- Ni5GaP in P4/mmm, tetragonal: GGA-PBEsol lowest q = 0 optical phonon frequency ν_opt (minus sign if imaginary) 146.2 cm^-1
- L12 Ti3Au: EAM (force field) lowest q = 0 optical phonon frequency ν_opt (minus sign if imaginary) 116.7 cm^-1
- MgSc3O in Cmmm, orthorhombic: MACE-MPA-0 (machine-learned potential) lowest q = 0 optical phonon frequency ν_opt (minus sign if imaginary) 120.7 cm^-1
- MnGe4Se5 in I4, tetragonal: N12 (remark: not the ground state) lowest q = 0 optical phonon frequency ν_opt (minus sign if imaginary) 20.51 cm^-1
- CsIF in I4/mmm, tetragonal: GGA-PBEsol lowest q = 0 optical phonon frequency ν_opt (minus sign if imaginary) 31.81 cm^-1, orientationally averaged electronic relative permittivity εr,∞ 3.241, polarization-averaged long-wavelength refractive index 1.800
- Pd5Si in C2/m: SevenNet-l3i5 (machine-learned potential) lowest q = 0 optical phonon frequency ν_opt (minus sign if imaginary) 45.44 cm^-1
- Y2SiSe in R-3m, rhombohedral: GGA-PBEsol lowest q = 0 optical phonon frequency ν_opt (minus sign if imaginary) 135.5 cm^-1
- CaZn2O3 in P3m1: GGA-PBEsol lowest q = 0 optical phonon frequency ν_opt (minus sign if imaginary) 53.67 cm^-1
- TiPdGe in P-6m2: GGA-PBEsol lowest q = 0 optical phonon frequency ν_opt (minus sign if imaginary) 88.31 cm^-1
- Au2Zn3Ga3 in R32, rhombohedral: r²SCAN lowest q = 0 optical phonon frequency ν_opt (minus sign if imaginary) 46.33 cm^-1
- La2Pd4GeSb3 in P-4m2: SevenNet-0 (machine-learned potential) lowest q = 0 optical phonon frequency ν_opt (minus sign if imaginary) 13.53 cm^-1
- C12H10Br2ZnN2O4 in P-1, triclinic: rVV10 lowest q = 0 optical phonon frequency ν_opt (minus sign if imaginary) 23.40 cm^-1
- SnGeSeTe in R3m, rhombohedral: LDA lowest q = 0 optical phonon frequency ν_opt (minus sign if imaginary) 40.48 cm^-1
- Pb3CGe2 in P-4m2, tetragonal: MACE-MPA-0 (machine-learned potential) lowest q = 0 optical phonon frequency ν_opt (minus sign if imaginary) 26.52 cm^-1
- Ni6AgAuZn4 in I4/mmm, tetragonal: GGA-PBEsol lowest q = 0 optical phonon frequency ν_opt (minus sign if imaginary) 96.52 cm^-1
- Cd2Mg2SeTe3 in P3m1, trigonal: MACE-MPA-0 (machine-learned potential) lowest q = 0 optical phonon frequency ν_opt (minus sign if imaginary) 24.03 cm^-1
- HfW2N3 in P21/m, monoclinic: r²SCAN lowest q = 0 optical phonon frequency ν_opt (minus sign if imaginary) 106.9 cm^-1
- Ga2In2As3Sb in P3m1: HISS lowest q = 0 optical phonon frequency ν_opt (minus sign if imaginary) 41.38 cm^-1
- SBr3 in Cm: PET-OMAD-S+D3(BJ) (machine-learned potential) lowest q = 0 optical phonon frequency ν_opt (minus sign if imaginary) 29.61 cm^-1
- YInPb2O7 in Imma, orthorhombic: PET-OMat-S (machine-learned potential) lowest q = 0 optical phonon frequency ν_opt (minus sign if imaginary) 30.40 cm^-1
- HfMoSn2S8 in C2/m, monoclinic: PET-OMAD-S (machine-learned potential) lowest q = 0 optical phonon frequency ν_opt (minus sign if imaginary) 17.58 cm^-1
- SrTaNO2 in P4mm, tetragonal: GGA-PBEsol lowest q = 0 optical phonon frequency ν_opt (minus sign if imaginary) 103.9 cm^-1
- Y2Ga2Se in R-3m: PET-MAD-S 1.6 (machine-learned potential) lowest q = 0 optical phonon frequency ν_opt (minus sign if imaginary) 115.9 cm^-1
- InAl2Sb3 in Imm2, orthorhombic, +2.25% shear, axes [010] and [100]: LDA lowest q = 0 optical phonon frequency ν_opt (minus sign if imaginary) 49.96 cm^-1
- Ti3TaSn2 in P-3m1, trigonal: PET-OMAD-S (machine-learned potential) lowest q = 0 optical phonon frequency ν_opt (minus sign if imaginary) 89.12 cm^-1
- VNi2Zn3 in P4/mmm, tetragonal: GGA-PBEsol lowest q = 0 optical phonon frequency ν_opt (minus sign if imaginary) 112.0 cm^-1
- BaRu2SbP in I4mm, tetragonal: HSE06 lowest q = 0 optical phonon frequency ν_opt (minus sign if imaginary) 80.57 cm^-1
- Ti2V3Mo in R-3m, rhombohedral: HSEsol lowest q = 0 optical phonon frequency ν_opt (minus sign if imaginary) 161.8 cm^-1
- Ti2FeF9 in P-3m1, trigonal: GGA-PBEsol lowest q = 0 optical phonon frequency ν_opt (minus sign if imaginary) 84.87 cm^-1
- C3H5N5 in P21/c, monoclinic, 2 GPa: HSE06+D3(BJ) lowest q = 0 optical phonon frequency ν_opt (minus sign if imaginary) 40.85 cm^-1
- ErPt2Zn3 in P6/mmm: PET-OMat-S (machine-learned potential) lowest q = 0 optical phonon frequency ν_opt (minus sign if imaginary) 55.75 cm^-1
- Tl2HCl in P4/mmm, tetragonal: GGA-PBEsol lowest q = 0 optical phonon frequency ν_opt (minus sign if imaginary) -461.5 cm^-1